At the PBE level, CuAuSn (space group I4/mmm) (remark: doubtful: it includes the strain energy of another functional's geometry) shows an energy of formation of 0.0 eV/atom.

At the PBE level, GaAlNP (space group R3m, no. 160) shows an energy of formation of -0.4 eV/atom.